First-principles data

Q: What does hybrid DFT (HSE06) give for the random-alloy phase of YTi0.5Fe0.5O3 [#62]?
A: The calculated band-gap energy is 1.70 eV.